Simulation summary

With r²SCAN, we obtain for an O atom (neighbours Zn at 2.03 Å (which has 4 O), Ga at 2.04 Å (5 O), In at 2.13 Å (4 O), Ga at 2.30 Å (4 O); 2.44 Å from the defect) at an O vacancy (charge +1; the missing O was bonded to 1 Ga and 2 Zn; nearest metals Ga at 1.5 Å, Zn at 2.0 Å, Zn at 2.0 Å, Ga at 2.9 Å and Ga at 3.0 Å) in amorphous InGaZnO4 (cooled at 3 K/ps) (remark: not checked against measurements; a learned potential made the glass; this form is never the stable one in HSE06) a ¹⁷O isotropic hyperfine coupling constant of -80.0 MHz, a smallest-magnitude ¹⁷O A-tensor principal component of -68.0 MHz, an intermediate-magnitude ¹⁷O A-tensor principal component of -69.0 MHz and a largest-magnitude ¹⁷O A-tensor principal component of -102 MHz.